Simulation summary

Compound & Case & Functional & Isotropic principal value of the elastic dipole (positive if it expands the crystal) (charge +1, Fermi level at the valence band top) [eV] \\
\hline
zinc blende InP & Tc$_{\mathrm{In}}$ defect, lowest-energy configuration for each charge state & HSE & -5.4 \\